First-principles data

| formula | system | method | remark | initial-state O 1s binding-energy shift (relative to its element's mean in the defect-free film) [eV] | initial-state O 1s binding-energy shift (relative to the same atom without the defect) [eV] |
|---|---|---|---|---|---|
| amorphous InGaZnO4 (cooled at 270 K/ps) | O atom (neighbours Ga at 1.85 Å (which has 4 O), Ga at 1.96 Å (4 O), Zn at 2.00 Å (4 O); 2.29 Å from the defect) at an O vacancy (charge +2; the missing O was bonded to 1 In, 1 Ga and 1 Zn; nearest metals In at 1.9 Å, Zn at 2.0 Å, Ga at 2.5 Å, Ga at 3.1 Å and Ga at 3.3 Å) | r2SCAN meta-GGA | not checked against measurements; a learned potential made the glass; without the cell's charged background, about 0.2 eV higher per unit of positive charge; with the core hole its sign may differ | 0.90 | 0.80 |